Computed values

When Be4Si11H21 (P-1) is calculated with r2SCAN with independent particles and HSE06's gap, at 589 nm, the double refraction at 589 nm (if that is longer than the direct-gap wavelength) is 0.529 and the refractive index at 589 nm (for photon energies below the direct gap) is 2.08.
When NbTaAg2O6 (R3, no. 146) is calculated with r2SCAN with independent particles and HSE06's gap, at 589 nm, the double refraction at 589 nm (if that is longer than the direct-gap wavelength) is 0.066 and the refractive index at 589 nm (for photon energies below the direct gap) is 2.39.
When Hf2CaO5 (P21/c, no. 14) is calculated with r2SCAN with independent particles and HSE06's gap, at 589 nm, the double refraction at 589 nm (if that is longer than the direct-gap wavelength) is 0.024 and the refractive index at 589 nm (for photon energies below the direct gap) is 2.10.
We ran r2SCAN+rVV10 with independent particles and HSE06's gap, at 589 nm on SnZn2SeSCl4 (Pmm2, no. 25) and found that its double refraction at 589 nm (if that is longer than the direct-gap wavelength) is 0.030 and its refractive index at 589 nm (for photon energies below the direct gap) is 2.13.
When Mg3As2I12 (P2/m, no. 10) is calculated with r2SCAN with independent particles and HSE06's gap, at 589 nm, the double refraction at 589 nm (if that is longer than the direct-gap wavelength) is 0.229 and the refractive index at 589 nm (for photon energies below the direct gap) is 2.54.
When Lu2Pb6O9 (Cccm, no. 66) is calculated with r2SCAN with independent particles and HSE06's gap, at 589 nm, the double refraction at 589 nm (if that is longer than the direct-gap wavelength) is 0.086 and the refractive index at 589 nm (for photon energies below the direct gap) is 2.43.
We ran r2SCAN with independent particles and HSE06's gap, at 589 nm on GaN5 (Cm, no. 8) and found that its double refraction at 589 nm (if that is longer than the direct-gap wavelength) is 0.322 and its refractive index at 589 nm (for photon energies below the direct gap) is 1.82.
We ran r2SCAN with independent particles and HSE06's gap, at 589 nm on Mo2Hg2O7 (P-1, no. 2) and found that its double refraction at 589 nm (if that is longer than the direct-gap wavelength) is 0.527 and its refractive index at 589 nm (for photon energies below the direct gap) is 2.53.
We ran r2SCAN with independent particles and HSE06's gap, at 589 nm on Ga5As5H5I2BrCl2 (Pmn21) and found that its double refraction at 589 nm (if that is longer than the direct-gap wavelength) is 0.323 and its refractive index at 589 nm (for photon energies below the direct gap) is 2.48.
We ran r2SCAN with independent particles and HSE06's gap, at 589 nm on ZnPb2O3 (Cmc21, no. 36) and found that its double refraction at 589 nm (if that is longer than the direct-gap wavelength) is 0.045 and its refractive index at 589 nm (for photon energies below the direct gap) is 2.22.
We ran r2SCAN with independent particles and HSE06's gap, at 589 nm on TiMgK3Br9 (P63, no. 173) and found that its double refraction at 589 nm (if that is longer than the direct-gap wavelength) is 0.002 and its refractive index at 589 nm (for photon energies below the direct gap) is 2.00.
When Sc2SrS4 (Pnma, no. 62) is calculated with r2SCAN+rVV10 with independent particles and HSE06's gap, at 589 nm, the double refraction at 589 nm (if that is longer than the direct-gap wavelength) is 0.101 and the refractive index at 589 nm (for photon energies below the direct gap) is 2.69.